We ran r²SCAN+rVV10 on a shorted SrVO₃(001)/BaTiO₃(001)/SrVO₃(001) MFM stack (tetragonal P4mm ferroelectric, SrO electrode termination) (17 cation planes thick, ending in TiO2, cubic perovskite SrVO3 strained to fit the film, abrupt single-domain model, planes counted from the interface that the polarization points away from) (remark: not checked against measurements) and found that its average cation Bader charge in cation layer 13 is 2.30 e, its average cation Bader charge in cation layer 14 is 1.56 e, its average cation Bader charge in cation layer 15 is 2.30 e, its average cation Bader charge in cation layer 16 is 1.56 e and its average cation Bader charge in cation layer 17 is 2.29 e.

We ran r²SCAN+rVV10 on a shorted capacitor of tetragonal (P4mm) PbTiO3 (001) between VN(001) electrodes (17 cation planes thick, ending in PbO, rock-salt VN strained to fit the film, abrupt single-domain model, planes counted from the interface that the polarization points away from) (remark: not checked against measurements; the electrode is strained by up to 5.3%) and found that its average cation Bader charge in cation layer 13 is 1.43 e, its average cation Bader charge in cation layer 14 is 2.28 e, its average cation Bader charge in cation layer 15 is 1.42 e, its average cation Bader charge in cation layer 16 is 2.27 e and its average cation Bader charge in cation layer 17 is 1.06 e.

When a shorted PbTiO₃-based FeCAP (P4mm phase, (001) orientation) with Pt(001) electrodes (17 cation planes thick, ending in PbO, fcc Pt strained to fit the film, abrupt single-domain model, with Ca in place of all the outermost cations at its top interface, polarized toward the top interface, planes counted from the interface that the polarization points away from) is calculated with r²SCAN+rVV10 (remark: not checked against measurements), the average cation Bader charge in cation layer 13 is 1.44 e, the average cation Bader charge in cation layer 14 is 2.31 e, the average cation Bader charge in cation layer 15 is 1.43 e, the average cation Bader charge in cation layer 16 is 2.26 e and the average cation Bader charge in cation layer 17 is 1.57 e.

We ran r²SCAN+rVV10 on a shorted SrRuO₃(001)/BaTiO₃(001)/SrRuO₃(001) MFM stack (tetragonal P4mm ferroelectric, SrO electrode termination) (17 cation planes thick, ending in TiO2, cubic perovskite SrRuO3 strained to fit the film, abrupt single-domain model, with Zr in place of all the outermost cations at its top interface, polarized away from the top interface, planes counted from the interface that the polarization points away from) (remark: not checked against measurements) and found that its average cation Bader charge in cation layer 13 is 2.30 e, its average cation Bader charge in cation layer 14 is 1.56 e, its average cation Bader charge in cation layer 15 is 2.30 e, its average cation Bader charge in cation layer 16 is 1.56 e and its average cation Bader charge in cation layer 17 is 2.29 e.